We ran r2SCAN on the (O(i) + Ta(Hf)) complex in HfO4Zr [Pc] (polar orthorhombic phase, Hf and Zr in alternate (001) planes, charge +1, on the O site with 2 Zr at 2.04 to 2.16 Å and 1 Hf at 2.13 Å, atom: Ta with 7 O at 1.94 to 2.18 Å, part of the defect) and found that its ground-state Bader charge of Ta is 2.93 e. When the (Ta(Mo) + Cl(S)) complex in molybdenite (MoS2) [P63/mmc] (2H polytype, at the measured lattice, charge 0, atom: Ta with 5 S at 2.42 to 2.43 Å and 1 Cl at 2.50 Å, part of the defect) is calculated with r2SCAN, the ground-state Bader charge of Ta is 1.74 e. When a surface Ta atom (bonded to 10 Ta, and to F of the adsorbate; 0.1 Å above the adsorbate-free surface's top heavy atom; one of 5 alike) beside reacted NF3 (split into N (on Ta) and 3 × F (on Ta)) on clean Ta(110) (surface coverage 0.81 nm⁻²) is calculated with r2SCAN on r2SCAN+rVV10 geometries (remark: other products may be lower), the Bader charge on Ta in the ground state is 0.27 e, the Q_Bader of Ta (final state, incl. core-hole charge) is -0.42 e and the range of initial-state Ta 4f7/2 core-level shifts among like atoms (max − min) is 0.31 eV. We ran r2SCAN on Ta(Rh) in RhSi [Pnma] and found that its Ta Bader charge is 1.25 e, its atomic magnetic moment of tantalum is 0 μB, its relaxation volume ΔV_rel is 6.8 Å^3, its closest Ta-Si contact is 2.54 angstrom and its closest Ta-Rh contact is 2.69 angstrom. We ran r2SCAN on r2SCAN+rVV10 geometries on a Ta atom (bonded to H and 5 Cl) of intact adsorbed TaCl5 on Si0.5Ge0.5(100)-(2×1):H with one H per dimer atom (surface coverage 0.82 nm⁻²) (remark: one random arrangement of the alloy) and found that its Bader charge on Ta in the ground state is 2.47 e. We ran r2SCAN on a Ta atom (bonded to 6 N at 2.05 to 2.29 Å and 2 Ta at 2.74 to 2.79 Å; 4.2 Å into the electrode from the electrode's outer plane) in a stack of amorphous Al2O3 between TaN(001) electrodes (remark: one small model of the interface; the stack has a lower, rebuilt form) and found that its Bader charge on Ta in the ground state is 1.77 e.